DFT results

Task: estimate the ωB97M-V//ωB97X-D3(BJ) result for the gas-phase dissociation SiH(OSiH3)⁻ → SiH + SiH3O⁻ (remark: not checked against measurements).
Answer: D(0 K) 2.74 eV